β-Li2SnO3: calculated and measured properties

Density: calculated: r2SCANh 5.08 g/cm³; HSE 5.04 g/cm³; r²SCAN 5.03 g/cm³ | lab: 4.98 g/cm³ (β, single crystal, X-ray density, X-ray diffraction)